Relaxed structures from a DFT study of a free-standing 1.3 nm thick (110) film of Al3Sc (Pm-3m); 9 atomic layers, both faces Al-terminated, with 4.2 N atoms/nm² adsorbed in an ordered layer on the top face

They can include metastable forms, forms that only their symmetry keeps from distorting, and reference structures, such as a clean host or a free molecule. Many lattices were held, and may come from another functional.

A film (14 Al, 1 N and 4 Sc atoms), relaxed in PBEsol:
19
Lattice="4.0866 0 0 0 5.7793 0 0 0 26.6" pbc="T T F"
Al 2.036 1.356 7.653
Al 2.036 4.319 7.654
Al 4.08 5.726 8.823
Sc 4.081 2.835 9.065
Al 2.04 1.373 10.46
Al 2.04 4.289 10.462
Al 4.081 2.825 11.91
Sc 4.083 5.715 11.907
Al 2.036 1.37 13.369
Al 2.036 4.268 13.368
Sc 4.063 2.813 14.834
Al 4.068 5.703 14.79
Al 2.023 1.365 16.24
Al 2.024 4.251 16.239
Sc 0.002 5.694 17.555
Al 3.879 2.803 18.092
Al 1.852 1.259 19.135
Al 1.846 4.344 19.139
N 2.678 2.803 19.579

A film (14 Al, 1 N and 4 Sc atoms), relaxed in PBEsol:
19
Lattice="4.0866 0 0 0 5.7793 0 0 0 26.6" pbc="T T F"
Al 2.041 1.383 7.626
Al 2.042 4.344 7.626
Al 4.085 5.751 8.789
Sc 4.084 2.859 9.017
Al 2.04 1.396 10.416
Al 2.04 4.31 10.418
Al 4.082 2.844 11.852
Sc 4.082 5.737 11.859
Al 2.038 1.388 13.316
Al 2.038 4.291 13.318
Sc 4.08 2.832 14.73
Al 4.081 5.714 14.761
Al 2.036 1.438 16.196
Al 2.037 4.248 16.233
Sc 4.079 0.025 17.661
Al 4.079 2.96 17.816
Al 2.036 4.294 18.989
Al 2.035 1.503 19.122
N 4.079 1.534 19.081

A film (14 Al, 1 N and 4 Sc atoms), relaxed in PBEsol:
19
Lattice="4.0866 0 0 0 5.7793 0 0 0 26.6" pbc="T T F"
Al 1.957 1.409 7.599
Al 1.957 4.381 7.599
Al 4 0.005 8.769
Sc 3.998 2.895 9.002
Al 1.951 1.426 10.393
Al 1.951 4.364 10.393
Al 3.993 2.895 11.829
Sc 3.993 0.005 11.863
Al 1.951 1.435 13.308
Al 1.951 4.355 13.308
Sc 3.989 2.895 14.669
Al 3.992 0.005 14.799
Al 1.951 1.46 16.214
Al 1.951 4.33 16.214
Al 4.005 2.895 17.649
Sc 4.075 0.005 17.827
Al 1.964 1.673 19.11
Al 1.964 4.117 19.11
N 1.431 0.005 19.405

A film (14 Al, 1 N and 4 Sc atoms), relaxed in r2SCAN:
19
Lattice="4.0866 0 0 0 5.7793 0 0 0 26.6" pbc="T T F"
Al 1.955 1.395 7.574
Al 1.955 4.395 7.574
Al 3.998 0.005 8.733
Sc 3.994 2.895 8.976
Al 1.947 1.424 10.374
Al 1.947 4.366 10.374
Al 3.989 2.895 11.82
Sc 3.988 0.005 11.859
Al 1.945 1.431 13.311
Al 1.945 4.359 13.311
Sc 3.983 2.895 14.67
Al 3.983 0.005 14.822
Al 1.939 1.468 16.224
Al 1.939 4.322 16.224
Al 3.996 2.895 17.67
Sc 4.05 0.005 17.889
Al 1.96 1.693 19.13
Al 1.96 4.097 19.13
N 1.554 0.005 19.395
